Calculated properties

Compound, Symmetry, Functional, Elastic constant (C11) [GPa], Elastic constant (C12) [GPa], Elastic constant (C13) [GPa], Elastic constant (C33) [GPa], Elastic constant (C44) [GPa], Elastic constant (C66) [GPa]
Sr2Pt4CuGe3, P-4m2, r2SCAN meta-GGA, 156, 72.2, 108, 154, 37.5, 5.9